Formula  Space group  Case  Functional  Remark  Result  measured
trivanadium heptoxide (V3O7)  C2/c  (100) surface  r²SCAN+U  -  adsorption energy of NH3 on a metal or metalloid ion -1.23 eV  -
Mn2Al  I4/mmm  -  DFT (r2SCAN)  -  mean energy of a set of vacancies 1.77 eV  -
Sr4CaO5  I4/m  -  DFT (r2SCAN)  -  elongation of the equilibrium shape 1; flatness of the equilibrium shape 1.013; share of the equilibrium shape on its main form of face 66 %; mean surface energy of the equilibrium shape 0.64 J/m²; formation energy of a 5 nm particle -2.907 eV per atom; sphericity of the equilibrium shape 0.81  -
Ag2SnTe2Se  Cmc21  -  r²SCANh  -  calculated least direct gap 0.64 eV; density 5.87 g/cm³; energy above competing phases 15 meV/atom  -
Bi4TeS2  R-3m  -  r²SCAN+D4  -  density 7.97 g/cm³; energy above competing phases 64 meV/atom; states at Fermi level 0.06 per eV per atom  density = 8.1 g/cm³ (joseite A, natural mineral)
CoSn  P63/mmc  -  DFT (r2SCAN)  -  density 8.53 g/cm³; energy above competing phases 86 meV/atom; cohesive energy 3.91 eV/atom; states at Fermi level 0.51 per eV per atom  -
Mn4Ta2O9  P-3c1  neutral O vacancy  r²SCAN+U  -  change of the net moment by a vacancy 0.00 μB  -
Heusler PrAu2In(111) surface  -  -  DFT-PBEsol  perhaps lowered by a distortion  surface energy 1.07 J/m²  -
Zr2WSi2  P4/mbm  -  DFT (r2SCAN)  -  density 8.24 g/cm³; energy above competing phases 28 meV/atom; cohesive energy 6.51 eV/atom; states at Fermi level 0.29 per eV per atom  -
cesium dinitramide (CsN3O4)  Pca21  (110) surface  DFT (r2SCAN)  -  surface energy 0.17 J/m²  -
LaPd6Si4  P-6m2  -  DFT (r2SCAN)  -  volume 15.8 Å³ per atom  -
ZrVFe  Amm2  -  DFT (r2SCAN)  -  shear modulus 53 GPa; Young's modulus 140 GPa  -
Ba8Br15  Pm  -  r²SCAN+rVV10  -  magnetic moment 0.04 μB per atom  -
Zn2SnO4  P4122  -  G0W0 from r²SCAN  -  calculated excess of the least direct gap over the band gap by G0W0, before the exciton 0.00 eV  -
CsCl-type RuSi  Pm-3m  (110) surface  DFT (r2SCAN)  -  work function 4.97 eV  -
Sr7Pb3N2(110) surface  Cmmm  -  DFT (r2SCAN)  -  surface energy 0.62 J/m²  -